Calculated properties

triclinic C20H30Li2N2O12 in #2 / HSE06 / calculated E_gap 3.14 eV
orthorhombic PtTiSi in #62 / HSE06 / calculated E_gap 0.00 eV
C18H13BrSe in P-1 / HSE06 / calculated E_gap 3.28 eV
Mg2Cd3Se5 in I-4m2 / GW (G0W0@r2SCAN) / calculated E_gap 2.69 eV
monoclinic BiY2K3S6 in #12 / HSE06 / calculated E_gap 3.57 eV
trigonal Cr2GaCsO8 in #164 / HSE06 / calculated E_gap 3.87 eV
trigonal HgP2 in #164 / HSE06 / calculated E_gap 0.14 eV
cubic Cm2Sn2O7 in #227 / HSE06 / calculated E_gap 3.54 eV